First-principles data

When a B vacancy (VB) in h-BN (space group P6₃/mmc) (at the measured lattice, charge -2, spin 1/2, about Cs symmetry, nucleus: B with 3 N at 1.40 to 1.49 Å, 1.4 Å from the atom with the most spin, mean of 2 alike) is calculated with HSE06 (remark: in a test radical the isotropic part was over 25% off the all-electron value), the isotropic ¹¹B hyperfine coupling constant is 9.77 MHz and the axial part b of the boron-11 hyperfine tensor (where A∥ = a + 2b) is 5.07 MHz.